First-principles data

indium monophosphide (InP), diffusion of interstitial aluminum, path: the lowest for long-range travel, charge +1 by HSE06 (remark: a rival form or path lies close; the same calculation in r2SCAN missed its lab check) => migration volume (positive if pressure raises the barrier) -4.9 Å^3, rate of change of the diffusion barrier with equibiaxial tensile strain in the (001) plane 20 meV/%, min. dE_m/dε over orientations (uniaxial stress ∥ [110], tensile ε > 0) -24 meV/%, maximum strain derivative of the migration barrier over orientations, uniaxial stress along [110] (tensile strain positive) 43 meV/%
theta-aluminum(III) oxide, diffusion of interstitial platinum, path: the lowest for long-range travel along one line, charge +2 by r²SCAN (remark: a rival form or path lies close; not checked against measurements) => migration volume (positive if pressure raises the barrier) -2.3 Å^3, rate of change of the diffusion barrier with equibiaxial tensile strain in the (001) plane 115 meV/%, dE_m/dε (uniaxial stress ∥ [100], tensile ε > 0) -125 meV/%
cuprite red copper oxide, diffusion of interstitial calcium, path: the lowest for long-range travel, charge +2 by PBEsol (remark: a rival form or path lies close; not checked against measurements) => migration volume (positive if pressure raises the barrier) -10.2 Å^3, lowest slope of migration energy vs. tensile biaxial strain in the (001) plane among hop orientations -16 meV/%, highest slope of migration energy vs. tensile biaxial strain in the (001) plane among hop orientations 89 meV/%, min. dE_m/dε over orientations (uniaxial stress ∥ [110], tensile ε > 0) -43 meV/%, maximum strain derivative of the migration barrier over orientations, uniaxial stress along [110] (tensile strain positive) 40 meV/%
cubic yttrium sesquioxide, diffusion of interstitial gold, path: the lowest for long-range travel, charge -1 by r²SCAN (remark: a rival form or path lies close; not checked against measurements) => migration volume (positive if pressure raises the barrier) -2.7 Å^3, lowest slope of migration energy vs. tensile biaxial strain in the (001) plane among hop orientations -37 meV/%, highest slope of migration energy vs. tensile biaxial strain in the (001) plane among hop orientations 142 meV/%, min. dE_m/dε over orientations (uniaxial stress ∥ [110], tensile ε > 0) -67 meV/%, maximum strain derivative of the migration barrier over orientations, uniaxial stress along [110] (tensile strain positive) 87 meV/%